DFT results

Tl2CdSnTe4 in I-42m / DFT (r2SCAN) / density ρ 5.615 g/cm^3 / average distance from each atom to its closest neighbor 2.930 Å / unit cell dimension a 6.394 Å / cell length c 16.64 Å / ⟨d⟩ from the Tl site to its 4 NNs 3.353 Å
Al3PBiSb in P3m1 / DFT (r2SCAN) / density ρ 4.520 g/cm^3 / average distance from each atom to its closest neighbor 2.545 Å / unit cell dimension a 4.242 Å / cell length c 20.87 Å / ⟨d⟩ from the Bi site to its 4 NNs 2.683 Å
ZrPdAl2 in Cmcm / DFT (r2SCAN) / density ρ 6.129 g/cm^3 / average distance from each atom to its closest neighbor 2.577 Å / unit cell dimension a 4.228 Å / lattice parameter b 9.906 Å / cell length c 6.511 Å / ⟨d⟩ from the Pd site to its 9 NNs 2.696 Å
Si2TiS3Se3 in P3m1 / r²SCAN+D3(BJ) / density ρ 4.046 g/cm^3 / average distance from each atom to its closest neighbor 2.398 Å / unit cell dimension a 3.402 Å / cell length c 17.90 Å / ⟨d⟩ from the Si site to its 6 NNs 2.390 Å
SrH4O2BrCl in Cm / DFT (PBEsol) (remark: doubtful) / density ρ 2.475 g/cm^3 / unit cell dimension a 8.039 Å / β angle of the conventional unit cell 103.3 degrees
SrMgSSe in R3m / DFT (r2SCAN) / density ρ 3.886 g/cm^3 / average distance from each atom to its closest neighbor 2.804 Å / unit cell dimension a 4.067 Å / cell length c 19.96 Å / ⟨d⟩ from the Mg site to its 6 NNs 2.757 Å
NbGaF6 in P312 / DFT (PBEsol) / density ρ 3.084 g/cm^3 / average distance from each atom to its closest neighbor 1.992 Å / minimum distance from F to its nearest neighbors 1.906 Å / longest F bond length in the first coordination shell 1.906 Å
Cs4Br3I in Cmmm / DFT (r2SCAN) / density ρ 3.623 g/cm^3 / average distance from each atom to its closest neighbor 3.677 Å / unit cell dimension a 10.52 Å / lattice parameter b 14.88 Å / cell length c 5.258 Å / average distance from Cs to its 6 nearest neighbors 3.721 Å
Ba3Sc4O9 in R-3 / DFT (r2SCAN) / density ρ 5.304 g/cm^3 / average distance from each atom to its closest neighbor 2.193 Å / unit cell dimension a 5.788 Å
MgY3O in Pmmm / DFT (r2SCAN) / density ρ 4.373 g/cm^3 / average distance from each atom to its closest neighbor 2.613 Å / unit cell dimension a 3.578 Å / lattice parameter b 4.709 Å / cell length c 6.918 Å / ⟨d⟩ from the Y site to its 2 NNs 2.418 Å
Sr2Pt2InSi in P4mm / DFT (r2SCAN) / density ρ 7.778 g/cm^3 / average distance from each atom to its closest neighbor 2.779 Å / unit cell dimension a 4.542 Å / cell length c 7.331 Å / ⟨d⟩ from the Pt site to its 2 NNs 2.478 Å
CsNaPdH2 in I4mm / DFT (r2SCAN) / density ρ 3.893 g/cm^3 / average distance from each atom to its closest neighbor 2.160 Å / unit cell dimension a 3.947 Å / cell length c 14.48 Å / ⟨d⟩ from the Na site to its 10 NNs 3.074 Å
MnAs2 in Pnnm / DFT (PBEsol) / density ρ 7.395 g/cm^3 / average distance from each atom to its closest neighbor 2.367 Å / unit cell dimension a 5.346 Å / lattice parameter b 6.036 Å / cell length c 2.850 Å / ⟨d⟩ from the As site to its 3 NNs 2.377 Å
CuIn3N2S2 in P-4m2 / DFT (r2SCAN) / density ρ 5.706 g/cm^3 / average distance from each atom to its closest neighbor 2.224 Å / unit cell dimension a 3.713 Å / cell length c 10.56 Å / ⟨d⟩ from the N site to its 4 NNs 2.193 Å
ZrTiSnTe6 in P3m1 / r²SCAN+D3(BJ) / density ρ 6.248 g/cm^3 / average distance from each atom to its closest neighbor 2.871 Å / unit cell dimension a 3.973 Å / cell length c 19.90 Å / ⟨d⟩ from the Te site to its 3 NNs 2.871 Å
ZrTe2 in R-3m / r²SCAN+D3(BJ) / density ρ 6.003 g/cm^3 / average distance from each atom to its closest neighbor 2.903 Å / unit cell dimension a 3.984 Å / cell length c 20.91 Å / ⟨d⟩ from the Te site to its 3 NNs 2.903 Å; vs lab value: ZrTe2 (P-3m1): density = 6.38 g/cm³
BaZn2P2 in P-3m1 / DFT (PBEsol) / density ρ 5.130 g/cm^3 / average distance from each atom to its closest neighbor 2.597 Å / unit cell dimension a 4.100 Å / cell length c 7.340 Å / ⟨d⟩ from the Ba site to its 6 NNs 3.162 Å
Sr2Ru4SiGe3 in Amm2 / DFT (r2SCAN) / density ρ 7.201 g/cm^3 / average distance from each atom to its closest neighbor 2.570 Å / unit cell dimension a 6.080 Å / lattice parameter b 6.077 Å / cell length c 10.30 Å / average distance from Ge to its 4 nearest neighbors 2.434 Å
B2AsP in P-4m2, 1:1 superlattice / DFT (r2SCAN) / density ρ 4.188 g/cm^3 / average distance from each atom to its closest neighbor 2.001 Å / unit cell dimension a 3.293 Å / cell length c 4.663 Å / average distance from P to its 4 nearest neighbors 1.984 Å / average distance from As to its 4 nearest neighbors 2.051 Å
Ta2NbPd6Al3 in Cmmm / DFT (r2SCAN) / density ρ 10.78 g/cm^3 / average distance from each atom to its closest neighbor 2.658 Å / unit cell dimension a 4.092 Å / lattice parameter b 12.29 Å / cell length c 7.196 Å / average distance from Nb to its 12 nearest neighbors 2.875 Å
AuGaSe2 in I-42d / DFT (r2SCAN) / density ρ 7.182 g/cm^3 / average distance from each atom to its closest neighbor 2.479 Å / unit cell dimension a 5.915 Å / cell length c 11.22 Å / ⟨d⟩ from the Au site to its 4 NNs 2.605 Å
AlAs in Pa-3 / DFT (r2SCAN) / density ρ 3.998 g/cm^3 / average distance from each atom to its closest neighbor 2.409 Å / unit cell dimension a 6.970 Å / ⟨d⟩ from the Al site to its 4 NNs 2.489 Å; vs lab value: AlAs (F-43m): density = 3.7 g/cm³
RbAlTe2 in C2/c / DFT (r2SCAN) / density ρ 3.874 g/cm^3 / average distance from each atom to its closest neighbor 2.915 Å / unit cell dimension a 8.508 Å / lattice parameter b 12.64 Å / cell length c 6.575 Å / β angle of the conventional unit cell 116.9 degrees
CaY2O4 in Fd-3m / DFT (r2SCAN) / density ρ 4.232 g/cm^3 / average distance from each atom to its closest neighbor 2.284 Å / unit cell dimension a 9.601 Å / average distance from Ca to its 4 nearest neighbors 2.295 Å